Calculated properties

- cubic TiMnRuSi (space group F-43m), neutral ruthenium on the titanium site (Ru(Ti)), calculated in a cell of 32 atoms: r²SCAN density of states within about 0.4 eV of the Fermi level 0.444 states/eV per atom, spin polarisation near the Fermi level -79.11 %, net spin moment of the cell 7.969 μB, largest spin moment on one atom 1.846 μB
- trigonal Ru11Rh3 (space group P3m1), gold-on-ruthenium substitution (Au(Ru)) (site 5 of 11), dopant: Au, 9.09%: HSE06 density of states within about 0.4 eV of the Fermi level 0.715 states/eV per atom
- cubic Hf4Co7Ge6 (space group Im-3m), zirconium-on-hafnium substitution (Zr(Hf)), 1/8 substitution: r²SCAN density of states within about 0.4 eV of the Fermi level 0.493 states/eV per atom
- Cd2Sn2S3Te (space group P4mm): PBEsol density of states within about 0.4 eV of the Fermi level 0.176 states/eV per atom
- tetragonal SrFeRhAs2 (space group I-4m2), neutral strontium-site vacancy (V(Sr)), calculated in a cell of 25 atoms: MS-B86bl density of states within about 0.4 eV of the Fermi level 0.438 states/eV per atom
- orthorhombic Ca6Cu2PdAu3 (space group Cmmm): SCAN density of states within about 0.4 eV of the Fermi level 0.553 states/eV per atom
- tetragonal Zr2AuGe2 (space group P4/mbm), hafnium-on-zirconium substitution (Hf(Zr)), 1/12 substitution: OFR2 density of states within about 0.4 eV of the Fermi level 0.415 states/eV per atom
- hexagonal ScNi2Al3 (space group P63/mmc): AM05 density of states within about 0.4 eV of the Fermi level 0.429 states/eV per atom